Q: What does DFT (PBEsol) give for CdCu$_2$ Laves phase (#194) (r2SCAN structure)?
A: The resistivity–mean free path product for transport along a, constant-λ approximation is 8.90 ×10⁻¹⁶ Ω m², the c-axis ρ₀λ figure of merit in the constant-mean-free-path approximation is 10.6 ×10⁻¹⁶ Ω m² and the resistivity scaling figure of merit ρλ (constant-λ approximation, from orientation-averaged σ) is 9.40 ×10⁻¹⁶ Ω m².

Q: What does a collision-limit estimate on r2SCAN-D4//PBE0-D3(BJ) give for the gas-phase reaction Sn(CH2Ph)Cl3 → SnCl3 + CH2Ph (remark: not checked against measurements)?
A: The log10 of the upper-bound first-order rate constant (s⁻¹) in the high-pressure limit at 200 °C is -2.9, the log10 of the upper-bound first-order rate constant (s⁻¹) in the high-pressure limit at 300 °C is 1.1 and the log10 of the upper-bound first-order rate constant (s⁻¹) in the high-pressure limit at 400 °C is 3.9.

Q: What does DD-PBE0 on HSE06 geometries give for interstitial Co neighboring Ge on a lattice site (Co$_{\mathrm{i}}$–Ge$_{\mathrm{Si}}$) in c-silicon (charge +1, spin 1, about C2v symmetry, nucleus: Si with 4 Si at 2.36 to 2.39 Å and 1 Co at 2.73 Å, 2.73 Å from the atom with the most spin)?
A: The local spin population from Voronoi analysis is 0.000 electrons.

Task: estimate the r2SCAN+rVV10 result for a freestanding (111)-oriented monoclinic Hf$_{0.5}$Zr$_{0.5}$O$_2$ (P21/c) thin film with a thickness of 3 cation layers (Hf and Zr in alternate planes, with 4 H2O taken up on each face per 49 Å² cell) (remark: not checked against measurements; sensitive to the arrangement of H).
Answer: average bond length of OH bonded to 2 cations on the surface with the higher vacuum level 2.15 Å, ⟨q$_{Bader}$⟩ for OH coordinated by 2 cations on the higher-E$_{vac}$ surface -0.69 e, avg. bond length of H$_2$O bound to 1 cation (higher-E$_{vac}$ face) 2.42 Å and average net Bader charge of H$_2$O with 1 cation neighbor at the higher-vacuum-level surface 0.01 e

Q: What does rev-vdW-DF2 give for an adlayer of CHC on Al-terminated Al3Ta(110) (1.4 nm² cell) (remark: the surface itself rearranges; lies above a mixture of thinner and denser layers in rev-vdW-DF2)?
A: The work function Φ at 5.7 nm⁻² is 3.39 eV.

Q: What does LAK on r2SCAN geometries give for an O atom (bonded to 2 Ga and 1 Zn; 2.94 Å from the defect) at interstitial H (charge -1; as H on metal; nearest metals Zn at 1.7 Å, Zn at 1.9 Å, Ga at 2.4 Å, Ga at 3.2 Å and Zn at 3.3 Å) in amorphous Ga-Zn oxide (Ga:Zn = 1:1) (remark: such values missed their lab check; a learned potential made the glass; usually not the lowest form at this charge)?
A: The nuclear quadrupole coupling constant C_Q of ¹⁷O is 4.55 MHz.

Q: What does r2SCAN meta-GGA give for interstitial H in amorphous In-Ga-Zn oxide (In:Ga:Zn = 2:2:1) (mean over sites) (remark: a learned potential made the glass; not checked against measurements; the RPA puts such levels lower in energy; some of its traps are shallow in r2SCAN, and may ionise in a larger cell)?
A: The E$_c$ − ε(+/-) is -0.85 eV and the CTL (+1/-1) depth from the CBM, including any downhill hop at each charge is -0.85 eV.

Q: What does B2GP-PLYP-D3(BJ)//ωB97X-D3(BJ) give for the gas-phase dissociative electron attachment e⁻ + OiPr → MeCHO + CH3⁻ (parent molecule: isopropoxyl radical) (remark: not checked against measurements)?
A: The E$_{th}$ (thermochemical, 0 K) is 0.21 eV.

Task: estimate the r2SCAN+rVV10 result for t-phase ZrO$_2$ (P42/nmc) with 3.12% Co (cation-site basis) and 1.56% compensating O vacancies (O-site basis) (stress-free, one quasi-random Zr31CoO63 cell) (remark: not checked against measurements).
Answer: arithmetic mean of the Voigt and Reuss bulk moduli 183 GPa and G$_{VRH}$ 67 GPa

Task: estimate the r2SCAN-D4/SMD//B3LYP-D4 result for the aqueous cleavage of the Si-C bond of Si(OSiH3)3-CH3 (a cluster model of a low-k organosilicate) by water (3 further explicit waters, in pure water, associative path) (remark: this method missed its lab check; the change with temperature is unreliable).
Answer: log10 of the per-bond transition state theory rate in s⁻¹ at 80 °C in pure H2O -16.2 and log10 of the per-bond transition state theory rate in s⁻¹ at 160 °C in pure H2O -12.7

Task: estimate the r2SCAN + a Boltzmann size-effect model result for Ta$_3$AlC$_2$ (tantalum aluminum carbide) (#194) ((11-20) top surface, current along [1-100], single crystal with fully diffuse surfaces) (remark: not checked against measurements; its bulk resistivity comes from a calculation that missed its lab check).
Answer: electrical resistivity at T = 295 K for a square cross-section interconnect line with 5 nm width 150 μΩ·cm, electrical resistivity at T = 295 K for a square cross-section interconnect line with 10 nm width 88.3 μΩ·cm and electrical resistivity at T = 295 K for a square cross-section interconnect line with 20 nm width 56.2 μΩ·cm

Q: What does r2SCAN-D4//PBE0-D3(BJ) give for the gas-phase reaction SiMe2(NMe2)2 → SiMe(NMe2)2 + Me?
A: The bond dissociation enthalpy (BDE) at 298 K is 351.5 kJ/mol.

Task: estimate the r2SCAN+rVV10//rev-vdW-DF2 result for cyclo[CH$_2$CH$_2$CH$_2$CH$_2$CH] adsorbate on the Si-terminated (111) surface of CoSi$_2$ (remark: the same calculation in rev-vdW-DF2 missed its lab check).
Answer: E$_f$ (vs. CH$_4$(g), H$_2$(g)) 3.63 eV

Q: What does ωB97M(2)//PBE0-D3(BJ) give for the gas-phase reaction ReO3(NEtMe) → ReO3 + NEtMe (remark: not checked against measurements)?
A: The bond dissociation enthalpy (BDE) at 298 K is 361.5 kJ/mol.

Q: What does HSE06 on r2SCAN+rVV10 geometries give for a free-standing (100) film of 6 cation layers cut from antipolar orthorhombic (Pbca) HfO2 (indexed on a 10.0 × 5.2 × 5.0 Å cell, with 2 HCl taken up on each face per 26 Å² cell) (remark: not checked against measurements; sensitive to the arrangement of H)?
A: The magnitude of the vacuum-level offset between the two faces is 0.00 eV and the shift in bulk-based ionization potential from the bare-slab value (averaged over both surfaces) is 0.94 eV.

Q: What does r2SCAN+rVV10//rev-vdW-DF2 give for CHCHCC(ads) → C$_2$H$_2$(ads) + C2(ads) on Mo(321) (remark: not checked against measurements)?
A: The reaction energy E$_{rxn}$, non-interacting separate adsorbates is -0.71 eV.

Task: estimate the r2SCAN with semicore states result for an O atom (bonded to 1 In, 1 Ga and 1 Zn at 1.88 to 2.06 Å) in amorphous 2:1:1 indium-gallium-zinc oxide (defect-free, quenched sample 2) (remark: such values missed their lab check; a learned potential made the glass).
Answer: nuclear quadrupole coupling constant C_Q of ¹⁷O 3.66 MHz

Q: What does RPBE on r2SCAN geometries give for Os replacing Ru at the peak of the γ-surface path for a 1/3[$\bar{1}$2$\bar{1}$0] displacement on (10$\bar{1}$0) in Ru (ruthenium) (#194) (remark: not checked against measurements)?
A: The ΔE$_{seg}$ (site adjacent to the fault plane, nearest position, negative = segregation favored) is 0.076 eV and the ΔE$_{seg}$ (most favorable site near the fault, negative = segregation favored) is -0.008 eV.

Task: estimate the LAK on r2SCAN geometries result for an In atom (neighbours O at 2.14, 2.14, 2.15, 2.16 and 2.18 Å; nearest metal Zn at 2.93 Å; 4.56 Å from the defect) at an O vacancy (charge +1; the missing O was bonded to 2 In and 1 Zn; nearest metals In at 2.0 Å, In at 2.1 Å, Zn at 2.3 Å, Zn at 2.9 Å and Ga at 3.6 Å) in amorphous In-Ga-Zn oxide (In:Ga:Zn = 2:1:2) (remark: a learned potential made the glass; it may ionize in a larger cell; this form is never the stable one in HSE06).
Answer: local s spin magnetization inside the PAW sphere 0.003 electrons, atomic p spin population (PAW sphere) 0.000 electrons and atomic d spin population ρ$_d$ within the PAW radius 0.000 electrons

Q: What does r2SCAN+rVV10//rev-vdW-DF2 give for the dissociation of adsorbed CH$_3$C(C)CH$_3$ into adsorbed CH$_3$C(C)CH$_2$ and H on Rh(111) (remark: the same calculation in rev-vdW-DF2 missed its lab check; the slab's lower magnetic state isn't used)?
A: The transition-state energy relative to the adsorbed reactant is 0.69 eV.

Task: estimate the r2SCAN on r2SCAN+rVV10 geometries result for hexagonal MoSe$_2$ (2H, P63/mmc) with 12.5% Ta occupancy of the Mo site (2.0×10²¹ Ta atoms/cm³) (bulk layered crystal, periodic array of neutral dopants, at the undoped r2SCAN+rVV10 lattice, no spin-orbit coupling) (remark: the same calculation in HSE06 missed its lab check).
Answer: calculated shift in band-gap energy when the undoped host is given as many holes, balanced by a uniform negative background charge 0.016 eV

Task: estimate the transition-state theory on r2SCAN+rVV10 result for tricarbonyl(1,3-cyclohexadiene)ruthenium adsorbed on a full inhibitor layer of butylphosphonic acid (bound by BuPO3H2 → PC4H10O3* + ½ H2; 5.6 per nm²) on bare TiN(100) (1.78 nm² cell, gas at 10 Pa) (remark: not checked against measurements; its electronic state is in doubt; with estimated vibrations).
Answer: log10(θ) at adsorption-desorption equilibrium for the intact molecule, 250 °C, reactions ignored -11.4

Q: What does r2SCAN on HSE06 geometries give for Cl replacing As (Cl$_{\mathrm{As}}$) in zincblende gallium arsenide (charge +1, spin 1/2, about C3v symmetry, nucleus: As with 4 Ga at 2.45 Å, 6.16 Å from the atom with the most spin, mean of 3 alike) (remark: this charge is never the stable one; the isotropic part lacks core polarization; in a test radical the isotropic part was over 25% off the all-electron value)?
A: The isotropic hyperfine coupling to arsenic-75 is 86.3 MHz and the ⁷⁵As anisotropic hyperfine constant b (A∥ = a + 2b) is 6.47 MHz.

Q: What does r2SCAN-D4//PBE0-D3(BJ) give for the gas-phase reaction Li(OiPr) → Li + OiPr (remark: not checked against measurements)?
A: The bond dissociation enthalpy (BDE) at 298 K is 356.4 kJ/mol.